Calculated properties

Task: estimate the r2SCAN meta-GGA result for Ru2LuSi2 (space group I4/mmm) (remark: metallic, and in good metals electrons carry most of the heat).
Answer: B/G 2.03, compressional wave velocity 5.63 km s⁻¹, transverse elastic wave velocity vt 3.07 km s⁻¹, Debye sound velocity vD 3.42 km s⁻¹, Debye temperature (ΘD) 404 K and lower limit of lattice thermal conductivity 1.0 W m-1 K-1

Task: estimate the r2SCAN+rVV10 result for AsClF2 (space group Ama2).
Answer: V/N 19.7 Å3/atom

Task: estimate the r2SCAN meta-GGA result for Sc6PN2S3 (space group C2/m).
Answer: ωp 2.86 eV, r.m.s. Fermi speed 4.21 ×10⁵ m/s, ρλ 27.2 ×10⁻¹⁶ Ω m², lowest plasma frequency ωp 2.57 eV, Drude plasma energy (maximum over directions) 3.26 eV and ρλ along the most favorable axis 20.3 ×10⁻¹⁶ Ω m²

Task: estimate the r2SCAN meta-GGA result for Sn2ZnHo (space group P4/nmm).
Answer: DOS at EF with SOC 0.39 per eV per atom

Task: estimate the r2SCAN+rVV10 result for SnGaBa2S5 (space group Cmc21).
Answer: mean Bader charge on barium atoms 1.48 e, mean Bader charge on gallium atoms 1.26 e, mean Bader charge on tin atoms 1.34 e and mean Bader charge on sulfur atoms -1.11 e

Q: What does r2SCAN meta-GGA give for AlNiCoSc2 (space group Imm2)?
A: The magnitude of CQ(Co) is 39.5 MHz, the highest nuclear quadrupole resonance frequency of cobalt is 8.14 MHz, the EFG tensor eigenvalue Vzz for Ni is 5.57 ×10²¹ V/m², the asymmetry parameter of the electric field gradient at Ni is 0.49, the magnitude of CQ(Ni) is 21.8 MHz and the highest nuclear quadrupole resonance frequency of nickel is 11.3 MHz.

Task: estimate the r2SCAN+SOC result for CaSr2BaCl8 (space group Pmmm).
Answer: SOC-induced valence-band spin splitting 0.00 meV, α (VB spin splitting) 0.00 eV Å, conduction-band spin splitting 0.00 meV and CB spin-splitting coefficient α 0.00 eV Å

Task: estimate the r2SCAN meta-GGA result for SnGa6In2 (space group P-3m1).
Answer: calculated Eg (with SOC) 0.00 eV

Task: estimate the r2SCAN meta-GGA result for Sc4PdGa3 (space group Pmm2).
Answer: Sc 3d electron count per atom (filled states) 1.8, centre of gravity of the occupied Sc 3d states with respect to the Fermi energy -1.65 eV, Pd 4d electron count per atom (filled states) 9.2, centre of gravity of the occupied Pd 4d states with respect to the Fermi energy -3.70 eV, Ga 4s electron count per atom (filled states) 1.2 and centre of gravity of the occupied Ga 4s states with respect to the Fermi energy -6.52 eV

Task: estimate the r2SCAN shifted to the HSE06 gap result for MgAc2PbO6 (space group P21/c).
Answer: n at 589 nm along the indicatrix axis 17° from the crystallographic c axis 2.11, n (E ∥ b, λ = 589 nm) 2.12 and principal refractive index at 589 nm (18° from a) 2.14

Q: What does r2SCAN+rVV10 give for RbTl2PaSe4 (space group P2/m)?
A: The energy above the convex hull is 40 meV per atom, the cohesive energy per atom is 4.02 eV per atom, the density ρ is 6.72 g/cc and the formation energy E_f calculated with spin–orbit coupling (SOC) is -1.089 eV per atom.

Q: What does r2SCAN meta-GGA give for Ag2Pd5Sb (space group I4/mmm)?
A: The Pd 4d electron count per atom (filled states) is 9.4, the centre of gravity of the occupied Pd 4d states with respect to the Fermi energy is -2.72 eV, the Ag 4d electron count per atom (filled states) is 9.8, the centre of gravity of the occupied Ag 4d states with respect to the Fermi energy is -4.45 eV, the Sb 5s electron count per atom (filled states) is 1.6 and the centre of gravity of the occupied Sb 5s states with respect to the Fermi energy is -10.21 eV.

Task: estimate the r2SCAN meta-GGA result for Ba3Zn4Al4 (space group I-43m).
Answer: R(450 nm) 56 %, R(550 nm) 56 %, R(633 nm) 52 % and R(650 nm) 51 %

Task: estimate the r2SCAN+U result for Cu2TlO2 (space group Imma).
Answer: formation energy from the elements -0.72 eV per atom

Q: What does r2SCAN meta-GGA give for ZnRhTi2 (space group P4/mmm)?
A: The dip position in the reflection spectrum is 420 nm and the reflectance at the local minimum of the reflection spectrum is 41 %.

Q: What does r2SCAN meta-GGA give for CrTaP (space group P4/nmm)?
A: The magnetic moment is 0.00 μB/atom.

Q: What does r2SCAN meta-GGA give for MgGeO3 (magnesium metagermanate) (space group Pbca)?
A: The conduction-band effective mass along a is 0.38 m_0, the electron effective mass me* along the b direction is 0.41 m_0 and the c-axis electron effective mass is 0.43 m_0.

Task: estimate the r2SCAN+rVV10 result for rock-salt barium monotelluride (space group Fm-3m).
Answer: mean Bader charge on barium atoms 1.42 e and mean Bader charge on tellurium atoms -1.42 e

Task: estimate the r2SCAN meta-GGA result for Sr2Pd6P (space group C2/m).
Answer: real part of the relative permittivity at 633 nm -0.93 and imaginary part of the dielectric function at 633 nm 15

Task: estimate the r2SCAN meta-GGA result for V3Fe (space group P4/mmm).
Answer: closest V–Fe contact distance 2.53 Å and dNN(V–V) 2.56 Å

Q: What does r2SCAN+rVV10 give for Pb2CaBaCl8 (space group Pmmm)?
A: The electron effective mass is 0.45 m_0.

Q: What does r2SCAN meta-GGA give for Cd3(BO3)2 (cadmium orthoborate) (space group P-1)?
A: The Cd 4d electron count per atom (filled states) is 9.9, the Cd 4d-band center vs. VBM (occupied states) is -6.52 eV, the B 2p electron count per atom (filled states) is 1.0, the B 2p-band center vs. VBM (occupied states) is -4.58 eV, the O 2p electron count per atom (filled states) is 5.1 and the O 2p-band center vs. VBM (occupied states) is -3.01 eV.

Task: estimate the r2SCAN+rVV10 result for AuLaBaSe2S (space group Cmcm).
Answer: incompressibility 53 GPa

Q: What does r2SCAN+U give for MnLiKO2 (space group C2/m)?
A: The C44 is 11.6 GPa, the C55 is 38.1 GPa, the C66 is 28.9 GPa, the C15 is -3.8 GPa, the C25 is -2.0 GPa and the C35 is -11.6 GPa.